Simulation summary

[DFT-PBEsol] RuCo2PtAl4, thin (11-20)-oriented layer, about 8 Å thick ({110} on the underlying cubic axes), with Si for the outermost Al: mean distance to the closest neighbouring atom = 2.458 Å, out-of-plane distance between the outermost atoms = 6.268 Å, nearest-neighbor distance between a substituted site and the rest of the film = 2.439 Å
[DFT-PBEsol] Ca3Mg2Al7(100) surface (C2/m), 4.6 Å film: mean distance to the closest neighbouring atom = 2.872 Å, film thickness (nucleus to nucleus) = 3.752 Å, minimum nearest-neighbour distance = 2.721 Å
[DFT-HSE06] YCuO3 (Pnma), (100) surface, 12.4 Å film: mean distance to the closest neighbouring atom = 1.904 Å, film thickness (nucleus to nucleus) = 11.11 Å, minimum nearest-neighbour distance = 1.796 Å
[DFT-r2SCAN] TiTaSi (P4/nmm), (100) surface, 10.7 Å film: mean distance to the closest neighbouring atom = 2.593 Å, film thickness (nucleus to nucleus) = 9.438 Å, minimum nearest-neighbour distance = 2.537 Å